Computed values

* 4H-SiC (space group P63mc), Be on C's site, 4H polytype, charge +1, spin 3/2, on the quasi-cubic site of C, about C3v symmetry, nucleus: Si with 3 C at 1.87 Å and 1 Be at 2.10 Å, 2.1 Å from the atom with the most spin, mean of 3 alike: PBEsol on HSE06 geometries (remark: this charge is never the stable one; the isotropic part lacks core polarization) ²⁹Si isotropic hyperfine coupling constant -28.6 MHz, ²⁹Si dipolar hyperfine coupling T (A∥ = a_iso + 2T) -11.1 MHz
* diamond cubic Si (space group Fd-3m), Se on Si's site next to interstitial Cl, charge 0, spin 1/2, about Cs symmetry, nucleus: Si with 4 Si at 2.35 to 2.36 Å, 4.65 Å from the atom with the most spin, mean of 2 alike: r2SCAN on HSE06 geometries (remark: probably depends on the cell's size; sensitive to the k-mesh; the isotropic part lacks core polarization) ²⁹Si isotropic hyperfine coupling constant -21.4 MHz, ²⁹Si dipolar hyperfine coupling T (A∥ = a_iso + 2T) -0.23 MHz